DFT results

crystal & space group & system & functional & remark & result \\
\hline
rhombohedral Sc$_3$IrO & R$\bar{3}$c & - & SevenNet-0 (machine-learned potential) & - & enthalpy of formation -1.57 eV atom⁻¹ \\
tetragonal NiCuZn$_2$Se$_4$ & I$\bar{4}$2m & - & AM05 & - & DOS within ~0.2 eV of E$_F$ 0.668 states/eV per atom \\
SrGeSb2O8 & C2/m & - & DFT-PBEsol & - & average electron effective mass 0.35 m₀ \\
monoclinic Cu$_2$InSeS$_2$ & Cc & - & PET-OMAD-S (machine-learned potential) & - & polycrystalline shear modulus in the Voigt-Reuss-Hill approximation 18.38 GPa; VRH Young's modulus 50.93 GPa; ν$_{VRH}$ 0.385; longitudinal wave speed c$_L$ in a polycrystal 4.338 km s⁻¹; speed of sound (shear waves, polycrystal) 1.873 km s⁻¹; elastic Debye temperature θ$_D$ 230.8 K \\
orthorhombic NaNbF$_3$ & Imma & - & DFT-PBEsol & doubtful: the cells may be in different spin or electronic states, so their differences needn't come from the stated change & density 4.650 g/cm³; mean NN distance 2.115 Å; lattice parameter along the a axis 4.946 Å; b-axis lattice constant 9.407 Å; unit-cell parameter c 5.307 Å; average Nb-site bond length (6 nearest neighbors) 2.190 Å \\
rhombohedral Cd$_5$S$_3$SeTe & R3m & at 2 GPa & CHGNet 0.3.0 (machine-learned potential) & - & average volume per atom 22.4 Å³ per atom \\
Cs2MgCdP2 & P-4m2 & - & PET-OMat-S (machine-learned potential) & - & lowest optical-branch frequency at the BZ center (negative for an imaginary mode) 52.86 1/cm \\
Ca2WInO6 & Fm-3m & - & TM & doubtful: the average over energy may be far from the value at the Fermi level itself, and can even change the other way & DOS within ~0.2 eV of E$_F$ 0.715 states/eV per atom \\
trigonal Ru$_2$AgCu$_5$ & P3m1 & - & LAK & - & DOS within ~0.2 eV of E$_F$ 0.742 states/eV per atom \\
tetragonal Ta$_5$Mn$_4$Fe & P4/mmm & - & DFT (LDA) & - & computed energy band gap 0.00 eV \\
Tl6WO12 & R-3 & on the lattice of Bi6WO12 & DFT-HSE06 & - & mean NN distance 2.051 Å; average Tl-site bond length (7 nearest neighbors) 2.482 Å \\
orthorhombic PbCdSn$_2$S$_4$ & Imma & - & DFT-r2SCAN & - & enthalpy of formation -0.51 eV atom⁻¹ \\
monoclinic TiPt$_2$S$_2$Se$_4$ & Cm & - & HSE06+D3 & - & computed energy band gap 1.05 eV \\
LaBiIn2O6 & P-6m2 & - & DFT-PBEsol & - & enthalpy of formation -2.01 eV atom⁻¹ \\
orthorhombic Mg$_4$La$_4$BiP$_3$O$_2$ & Amm2 & - & MACE-MPA-0 (machine-learned potential) & - & average volume per atom 20.7 Å³ per atom \\
tetragonal BeHgSi$_2$As$_4$ & I$\bar{4}$ & - & DFT-r2SCAN & - & computed lowest direct band-gap energy E$_{dir}$ 1.478 eV \\